MACE-MPA-0 (machine-learned potential) run on TiCuSn (space group P63mc) finished: cell volume per atom = 17.1 Å3/atom
SevenNet-0 (machine-learned potential) run on TiNbWN3 (space group P3m1) finished: cell volume per atom = 10.4 Å3/atom
LDA run on SnSi4C5 (space group R3m), +2% biaxial strain in the (10-10) plane, other dimensions held finished: ΔE vs. the undeformed cell = 14.22 meV per atom, average in-plane normal stress (+ tensile, − compressive) = 9.815 GPa
r2SCAN run on Sn4SSeTe2 (space group Pm) finished: minimum first-shell distance around Te = 2.955 angstrom, maximum distance from Te to its first-shell neighbors = 3.538 angstrom
PBEsol run on LiCdPdSn (space group F-43m) (remark: without LO-TO splitting) finished: maximum zone-center phonon frequency (no LO-TO splitting) = 312 cm^-1
LAK run on VSnO4 (space group Cmmm) (remark: doubtful: it includes the strain energy of another functional's geometry) finished: enthalpy of formation = -2.35 eV per atom
r2SCAN run on PtPdSi (space group F-43m) finished: minimum optical phonon frequency ω_min at the Γ point (imaginary modes negative) = 178.3 cm^-1
HSEsol run on tetragonal PbTiO3 (space group P4mm) finished: calculated band gap = 2.82 eV